We ran scalar-relativistic ωB97M-V on a neutral La atom interacting with a neutral Re atom in vacuum (lowest-energy electronic solution found, head-on encounter, energy as E_CM) (remark: not checked against measurements; lacks spin-orbit coupling, which matters here) and found that its minimum interatomic separation R_min in a collision at 1 eV is 1.854 angstrom, its minimum interatomic separation R_min in a collision at 3 eV is 1.786 angstrom, its minimum interatomic separation R_min in a collision at 10 eV is 1.648 angstrom, its minimum interatomic separation R_min in a collision at 30 eV is 1.471 angstrom, its minimum interatomic separation R_min in a collision at 100 eV is 1.236 angstrom and its minimum interatomic separation R_min in a collision at 300 eV is 1.009 angstrom.